First-principles data

r2SCAN+rVV10 run on dicobalt hexacarbonyl tert-butylacetylene adsorbed on amorphous HfO2 with 6.7 F per nm², molecular adsorption, coverage 0.84 nm⁻² (remark: one small patch, and a learned potential made the glass; the surface is metastable, as it has a lower form) finished: slab deformation energy = 0.14 eV, E(adsorbate in adsorbed geometry) − E(relaxed free adsorbate) = 0.10 eV, adsorbate-surface interaction energy E_int at the adsorbed geometry = -1.65 eV, nonlocal dispersion component of E_ads = -0.81 eV
r2SCAN+rVV10 run on ZrCl4 adsorbed on fluorinated hexagonal La2O3(0001), with 15.0 F per nm², coverage 0.83 per nm², intact (remark: one of several forms of this termination; the surface is metastable, as it has a lower form; a bond of the surface opens) finished: slab deformation energy = 1.64 eV, E(adsorbate in adsorbed geometry) − E(relaxed free adsorbate) = 1.39 eV, adsorbate-surface interaction energy E_int at the adsorbed geometry = -4.85 eV, nonlocal dispersion component of E_ads = -0.50 eV, ΔZPE of adsorption = 0.03 eV, maximum harmonic frequency of the adsorbate = 403 cm-1